Computed values

Ca,W-codoped polar orthorhombic HfO2 (Pca2₁) with 3.12% Ca and 3.12% W on the cation sites, no applied stress, random alloy modelled by one Hf30CaWO64 SQS, single-domain, axis convention: 1 the longest axis, 3 parallel to P on the fluorite-referenced branch by hybrid DFT (HSE06) (remark: not checked against measurements) → elastic stiffness C44 94 GPa, elastic stiffness C55 83 GPa, elastic stiffness C66 127 GPa
bare monoclinic-phase HfO2 (-111) substrate, Cl atom (in Cl3Si; bonded to Si, and to Hf of the surface; Cl-Si 2.22 Å, Cl-surface Hf 2.67 Å) of the adsorbed product of the step SiCl3* → SiCl2* + Cl* (earlier: Si2Cl6 dissociates at its bond to SiCl3; SiCl3 = trichlorosilyl), adsorbate coverage of 0.76 per nm² by HSE06 ΔSCF on r2SCAN+rVV10 geometries (remark: not checked against measurements; the product may have lower forms) → Cl 2p3/2 binding energy shift relative to Cl bonded to Si in gas-phase Si2Cl6 -1.77 eV
slab model of the orthorhombic Pca21 ZrO2 (010) surface (free-standing, 6 cation layers), polar axis [001], bare (2×1) slab, 2 Al on Zr sites and 1 oxygen vacancy per 54 Å², dopants in the topmost cation layer by LDA on r2SCAN+rVV10 geometries (remark: the same calculation in r2SCAN+rVV10 missed its lab check; the doped film is only metastable with the dopants in the middle; includes a rearrangement of a face with the dopants in the middle) → energy of segregation from the centre of the film (negative if exothermic) -0.543 eV per Al
bare (010) surface of β-Ga2O3, band of the skeletal bend at Si bonded to three C and O (mixed with the antisymmetric Ga-O stretch of O bonded to two Ga and Si; skeletal bend at N bonded to two C and two Ga; one mode per cell) at the reacting site after the step SiMe3(NMe2) → SiMe3* + NMe2*, slab model with a cell area of 1.4 nm² by DFT (PBEsol) (remark: not checked against measurements; the product may have lower forms) → infrared band strength per cell for out-of-plane polarisation 0.0 km/mol
formation of [Sb(H3SiO4)(OH)2] and H2O from [Sb(OH)3] and H4SiO4 in aqueous solution, ligand, in any protonation state: silicate by PBE0-D3(BJ)/SMD//B3LYP-D4 with 12 explicit outer waters (remark: not checked against measurements, and ωB97M-V/SMD's mean absolute error on binding constants is 2.5 log units) → log K at 25 °C 0.9
Si(111), with one OH on each top Si atom, gain peak (mostly the symmetric C-H stretch of CH3 bonded to Si) in the infrared difference spectrum (after less before, reacting groups only, field normal to the surface, 20 cm-1 line width) of the step O-H* + SiMe3(NMe2) → O-SiMe3* + HNMe2, 1.2 nm² cell by r2SCAN+rVV10 (remark: an idealized termination; the product may have lower forms) → harm. freq. 3015 1/cm
amorphous Ga-Zn oxide (Ga:Zn = 1:1), O atom (bonded to 2 Ga; 3.99 Å from the defect) at an O vacancy holding one H (charge -1; as H on metal; the missing O was bonded to 2 Ga and 1 Zn; nearest metals Zn at 1.7 Å, Ga at 1.7 Å, Ga at 2.1 Å, Zn at 3.4 Å and Ga at 3.5 Å) by LAK on r2SCAN geometries (remark: such values missed their lab check; a learned potential made the glass; metals trap two of the electrons) → ¹⁷O quadrupolar coupling constant C_Q -5.54 MHz
perovskite superlattice with CaTiO3 and CaHfO3 layered parallel to the (111) plane, 2/2 cation-layer stacking, stress-free Pc structure by r2SCAN+rVV10 (remark: not checked against measurements) → effective coordination number (ECoN) of Ti 6, maximum atomic displacement of Ti relative to its ideal position 0.03 Å, average Hf bond length 2.064 Å, minimum Hf bond distance d_min 2.044 Å, effective coordination number (ECoN) of Hf 6, maximum atomic displacement of Hf relative to its ideal position 0.03 Å
reaction RuCp2* → Ru(cyclo[CCHCHCHCH])(Cp)* + H* on Ru(10-15) precovered with 8.9 O per nm², periodic surface cell of 1.69 square nanometres by rev-vdW-DF2 (remark: this method missed its lab check on clean surfaces' barriers; the layer has a lower arrangement that the search missed; the layer rearranges into a higher form than its reference, and a lower one may exist; the search may have missed a lower arrangement of the layer) → apparent activation energy relative to the gas-phase reactant -1.41 eV
amorphous form of In2O3, O atom (bonded to 3 In; 2.91 Å from the defect) at interstitial H (charge -1; as H on metal; nearest metals In at 1.9 Å, In at 2.7 Å, In at 2.9 Å, In at 3.1 Å and In at 3.2 Å) by LAK on r2SCAN geometries (remark: such values missed their lab check; a learned potential made the glass; usually not the lowest form at this charge) → ¹⁷O quadrupolar coupling constant C_Q 5.38 MHz
reaction 3 MoO2Cl2(g) + 4 (CH3)2NNH2(g) → MoN(s) + 2 MoOCl3(g) + 4 HCN(g) + 4 CO(g) + 14 H2(g) + 3/2 N2(g) by rev-vdW-DF2 (remark: this method missed its lab check, putting depositions too far uphill) → ΔE_el for the reaction 13.18 eV, free energy of reaction, ΔG_r, at 200 °C and a partial pressure of 1 bar for each gas -2.40 eV, free energy of reaction, ΔG_r, at 300 °C and a partial pressure of 1 bar for each gas -4.92 eV, free energy of reaction, ΔG_r, at 400 °C and a partial pressure of 1 bar for each gas -7.49 eV
Mo(110) with one threefold-site O atom per two top-layer Mo atoms (2×1 periodicity), Cl atom (in ClMoO2; bonded to Mo) of the adsorbed product of the step MoO2Cl2 → MoO2Cl* + Cl*, adsorbate coverage of 0.89 per nm² by r2SCAN ΔSCF on r2SCAN+rVV10 geometries (remark: not checked against measurements; the product may have lower forms) → Cl 2p3/2 BE shift (after adding the work function of the surface without adsorbates, reference: Cl attached to Mo in MoO2Cl2 vapor) -3.37 eV, Cl 2p3/2 BE shift, initial-state part (adsorbate-free surface WF added, reference: Cl bonded to Mo in gas-phase MoO2Cl2) -0.95 eV, electronic relaxation part of the work-function-corrected chlorine 2p3/2 XPS shift vs. Cl attached to Mo in MoO2Cl2 vapour (Φ of the adsorbate-free surface added) -2.42 eV
the reaction BH3* → BH2* + H* on Ir(111) precovered with 7.8 Cl per nm², 1.03 nm² cell by harmonic transition-state theory on optB88-vdW//rev-vdW-DF2 (remark: the same calculation in rev-vdW-DF2 missed its lab check on clean surfaces' barriers; the layer rearranges into a higher form than its reference, and a lower one may exist; the search may have missed a lower arrangement of the layer; the saddle is mainly another motion than the bond's breaking; further bonds break past the saddle) → log10 of the forward rate constant in s⁻¹ at 200 °C 11.5, log10 of the forward rate constant in s⁻¹ at 300 °C 11.9, log10 of the forward rate constant in s⁻¹ at 400 °C 12.1
a-InZnO (In:Zn = 5:1), O atom (bonded to 3 In and 1 Zn; 3.36 Å from the defect) at an O vacancy (charge +2; the missing O was bonded to 3 In; nearest metals In at 1.9 Å, In at 2.0 Å, In at 2.2 Å, In at 3.7 Å and In at 3.9 Å) by HSE06 on r2SCAN geometries (remark: such values missed their lab check; a learned potential made the glass) → ¹⁷O quadrupolar coupling constant C_Q -2.66 MHz
ruthenium aluminide (Pm-3m, no. 221), H at a vacancy of Ru near Ru on Al's site by DFT (r2SCAN) (remark: it's magnetic in only some functionals) → distance of the H defect from the nearest ideal Ru lattice position 1.30 Å
the gas-phase reaction Mn(CF3)(CO)5 → Mn(CO)5 + CF3 by a collision-limit estimate on CCSD(T)//PBE0-D3(BJ) (remark: not checked against measurements; a large T1 diagnostic) → upper bound on log10(k∞/s⁻¹) at 200 °C -8.8, upper bound on log10(k∞/s⁻¹) at 300 °C -3.9, upper bound on log10(k∞/s⁻¹) at 400 °C -0.4